Computed values

Sn4ZnSe5 (I4/mmm), at 1.5 GPa; r2SCAN (remark: doubtful); electronic density of states near the Fermi level (within about 0.2 eV) 0.066 states/eV per atom
Sr₃Hf₂SnO₉ (#164); PET-OMAD-S (machine-learned potential); V/N 13.6 Å^3/atom